Simulation summary

Calculations on Sr2YPdO6 (Fm-3m) with r²SCAN yield a magnetization of 0.084 T and a spin polarization at EF of -90 %. Calculations on MnSbS2 (R-3m) with r²SCAN yield a magnetization of 0.55 T and a spin polarization at EF of 69 %. With r²SCAN, we obtain for YScMn2Si2C (Cm) a magnetization of 0.007 T and a spin polarization at EF of 5 %. Calculations on LaRuAsF (P4/nmm) with r²SCAN yield a magnetization of 0.035 T and a spin polarization at EF of 16 %. With r²SCAN, we obtain for TiMnGe (P-62m) a magnetization of 0.66 T and a spin polarization at EF of 21 %. Calculations on La5B3O13 (P63/m) with r²SCAN yield a magnetization of 0.087 T and a spin polarization at EF of -100 %. With r²SCAN+U, we obtain for Rb2ZnCo3F12 (P-1) a magnetization of 0.13 T. Calculations on BaMg2PdZn (P4/mmm) with r²SCAN yield a magnetization of 0.033 T and a spin polarization at EF of 26 %. Calculations on NiPdPt2 (P4/mmm) with r²SCAN yield a magnetization of 0.43 T and a spin polarization at EF of -44 %. With r²SCAN, we obtain for Cs4NaHg3F12 (Im-3m) a magnetization of 0.031 T and a spin polarization at EF of -94 %. With r²SCAN+rVV10, we obtain for Lu6CoBr10 (P-1) a magnetization of 0.024 T. Calculations on Fe2Co5 (R-3m) with r²SCAN yield a magnetization of 2.25 T and a spin polarization at EF of -68 %. With r²SCAN, we obtain for Cu6FeGeS8 (F-43m) a magnetization of 0.085 T and a spin polarization at EF of 42 %. With r²SCAN+U, we obtain for CrRhGeO6 (P42nm) a magnetization of 0.13 T and a spin polarization at EF of 100 %. With r²SCAN+rVV10, we obtain for Rb3BiPu3S8 (R-3m) a magnetization of 0.37 T and a spin polarization at EF of 100 %. Calculations on CsNaPaCl6 (P-31c) with r²SCAN+rVV10 yield a magnetization of 0.036 T.